Calculated properties

PBEsol gives the (001) monoclinic SnRuCe surface (No. 12) (9.6-Å-thick slab) an electron work function of 4.16 eV.
HSE06 predicts that the (100) surface of YRh2B2C (I4/mmm) (3.7 Å film) (remark: doubtful) has an electron work function of 4.09 eV.